Simulation summary

DFT-LDA run on ZnCdAs8 (space group P-1) (remark: doubtful: it includes the strain energy of another functional's geometry) finished: enthalpy of mixing ΔH_mix from the P21/c end members CdAs₄ and ZnAs₄ = 2.465 meV per atom